Calculated properties

triclinic C2H16N2Na4O16P4Zn in P-1 / r2SCAN+rVV10 / bulk modulus B_0: 48 GPa